PBE run on rhombohedral LiSr₃NbO₆ (No. 167) finished: theoretical smallest direct gap = 3.409 eV
LDA run on cubic TiH₂ finished: lowest optical phonon at the zone centre (negative if imaginary) = 1193 cm⁻¹
r²SCANh run on monoclinic GeSn₂N₄ (No. 11), +3.6% shear strain between [100] and [010] finished: theoretical smallest direct gap = 1.715 eV
PBEsol run on Bi2InN3 (P-3m1) finished: bulk modulus = 147 GPa
PBE run on rhombohedral Ru₄GeSi₃ (No. 146) finished: formation energy = -0.5 eV per atom
HSE06@PBE run on triclinic Ga₃Al₃AsP₅ (No. 1), at 2 GPa finished: theoretical band gap = 2.2 eV
WC run on cubic MgMn (No. 221), on the lattice of LiMg finished: magnetic moment = 1.9 μB per atom
PBE+D3 run on trigonal Li₂H (No. 164) finished: volume = 11 Å³ per atom
optB88-vdW run on orthorhombic TiMo (No. 65) finished: formation energy = -0.1 eV per atom
PBE+D3 run on rhombohedral Ga₅AlN₆ (No. 146), +1.6% uniaxial strain along [0001] finished: electron effective mass = 0.18 electron masses
PBE run on orthorhombic Ca₂AgPb (No. 38) finished: formation energy = -0.4 eV per atom
r2SCAN run on tetragonal Fe₃Co₂Ni (No. 123) finished: density of states within about 0.2 eV of the Fermi level = 0.802 states/eV per atom, spin polarisation near the Fermi level = -66.28 %, largest spin moment on one atom = 3.002 μB
PBE run on orthorhombic ZnSiO₃ (No. 62) finished: bulk modulus = 239 GPa; vs measured: ZnSiO3 (ilmenite): bulk modulus = 216 GPa (K' assumed 4, static compression XRD)
r²SCAN+D3(BJ) run on trigonal NbMoS₃Se (No. 156), at 1 GPa finished: density of states within about 0.2 eV of the Fermi level = 0.436 states/eV per atom
PBE run on cubic CaRuO₃ (remark: doubtful) finished: density of states within about 0.2 eV of the Fermi level = 0.434 states/eV per atom
PET-OMAD-S (machine-learned potential) run on monoclinic SiMo₄Ge₇ (No. 6) finished: bulk modulus = 171 GPa